Calculations on a Si vacancy near the interface of a pseudomorphically strained Si layer on Si0.75Ge0.25(001) (2.0 Å on the Si side of interface 1, site bonded to 4 Si atoms) with r2SCAN meta-GGA (remark: one site in one model; shallow levels aren't counted; a nearby site is lower; a lower state of another sort isn't counted) yield a q(E_F = E_VBM), Si0.75Ge0.25 of 0.00 e and a q(E_F = E_CBM), Si0.75Ge0.25 of -2 e.
Calculations on a Si vacancy with added H near the interface of HfO2/SiO2 on Si0.75Ge0.25(001) strained to Si (d = 3.1 Å into Si0.75Ge0.25, measured from interface 1 (SiO2 on the upper (001) face of Si0.75Ge0.25)) with HISS (remark: one site in one model; shallow levels aren't counted) yield a q(E_F = E_VBM), Si0.75Ge0.25 of 0.00 e and a q(E_F = E_CBM), Si0.75Ge0.25 of -1 e.